DFT results

Formula  Symmetry  System  lab value  Method  Electron-phonon resistivity at 300 K [μΩ·cm]
LaAg3Al2  Cmmm  -  -  DFT (PBEsol)  17.4
ScTi2Al4  I4/mmm  -  -  DFT (PBEsol)  31.4
BaMgCu  P4/nmm  -  -  DFT (PBEsol)  26.9
CaCu2SiP  I4mm  -  -  DFT (PBEsol)  10.6
ZnLaRu2Ge2  P4mm  in the MgLaRu2Ge2 lattice  -  r2SCAN meta-GGA  81.0
BaSrCu2Ga2  P-3m1  in the BaSrPd2Ga2 lattice  -  DFT (PBEsol)  39.5
La2ScGe2  Immm  -  -  DFT (PBEsol)  52.9
rutile ruthenium dioxide  -  under biaxial strain of +1% in the (110) plane  unstrained RuO2 (P42/mnm): resistivity 35 μΩ cm  r2SCAN meta-GGA  31.8
Zr6RuAlC4  P-6m2  -  -  DFT (PBEsol)  48.3
W3NbC2N2  Pmm2  on the lattice of Ta3NbC2N2  -  DFT (PBEsol)  36.2
BaCd2AgSi  I4mm  -  -  r2SCAN meta-GGA  20.5
tetragonal SrCuO2  -  -  -  r2SCAN meta-GGA  10.8